Task: estimate the PET-OMat-S (machine-learned potential) result for VPb (P213) (remark: without LO-TO splitting).
Answer: maximum zone-center phonon frequency (no LO-TO splitting) 196 cm-1

Q: What does DFT-PBEsol give for Zr2N2Te (Immm, #71) (remark: without LO-TO splitting)?
A: The maximum zone-center phonon frequency (no LO-TO splitting) is 622 cm-1.

Task: estimate the DFT-PBEsol result for In2Al4As3Sb3 (P3m1) (remark: without LO-TO splitting).
Answer: maximum zone-center phonon frequency (no LO-TO splitting) 348 cm-1

Task: estimate the PET-OMat-S (machine-learned potential) result for MnHg3S2Te2 (R-3m, #166) (remark: without LO-TO splitting).
Answer: maximum zone-center phonon frequency (no LO-TO splitting) 191 cm-1

Q: What does DFT-PBEsol give for LaFe2Ga (P6_3/mmc, #194) (remark: without LO-TO splitting)?
A: The maximum zone-center phonon frequency (no LO-TO splitting) is 302 cm-1.

Task: estimate the EAM (force field) result for W2CoAg (Pmm2) (remark: without LO-TO splitting).
Answer: maximum zone-center phonon frequency (no LO-TO splitting) 199 cm-1

Q: What does PET-MAD-S 1.6 (machine-learned potential) give for Hf4InGa (Cmmm) (remark: without LO-TO splitting)?
A: The maximum zone-center phonon frequency (no LO-TO splitting) is 182 cm-1.

Task: estimate the SevenNet-l3i5 (machine-learned potential) result for GdPd2In3 (P6/mmm, #191) (remark: without LO-TO splitting).
Answer: maximum zone-center phonon frequency (no LO-TO splitting) 228 cm-1